Computed values

At the DD-r2SCAN level, the Cl_i-Bi_Si complex in Si (overall spin moment 0 μB when the defect charge is +2, 1 μB when it is +1) (remark: one charge is never the lowest (negative U); the pair isn't bound at some charges; from an extrapolated curve; such barriers missed their lab check, and real ones can be far lower) shows a classical activation energy for hole capture at charge +1, from the CC diagram of 0.09 eV.